Calculated properties

Q: What does PBEsol give for Ba2N2H in C2/c (+1% biaxial strain in the (001) plane)?
A: The lowest optical phonon at the zone centre (negative if imaginary) is 61.01 cm⁻¹.

Q: What does PBEsol give for F1 O1 Y1 in #62?
A: The shear modulus (Hill average) is 48.56 GPa, the Young's modulus (Hill average) is 125.2 GPa, the Poisson's ratio (Hill average) is 0.289, the longitudinal speed of sound in a polycrystal is 5.660 km/s and the transverse speed of sound in a polycrystal is 3.084 km/s.

Q: What does HSE06 give for RbAu2PSe4 in I222?
A: The lowest optical phonon at the zone centre (negative if imaginary) is 16.66 cm⁻¹.

Task: estimate the optB86b-vdW result for Pt4CuAl3 in P4/mmm.
Answer: formation energy -0.81 eV/atom

Task: estimate the GW (G0W0 from r2SCAN) result for Cd1 Mg2 O3 in #164.
Answer: calculated smallest direct gap 4.172 eV

Q: What does r2SCAN give for As1 Ga1 In5 P5 in #25?
A: The formation energy is -0.38 eV/atom.

Q: What does PET-OMat-S (machine-learned potential) give for Cu8 Ni1 Rh1 in #10?
A: The formation energy is 0.01 eV/atom.

Task: estimate the B3LYP result for Ti2Si5C7 in R3m.
Answer: elastic constant C33 434.1 GPa, elastic constant C44 65.73 GPa, Poisson's ratio (Hill average) 0.260, longitudinal speed of sound in a polycrystal 10.16 km/s, transverse speed of sound in a polycrystal 5.785 km/s and elastic Debye temperature 854.1 K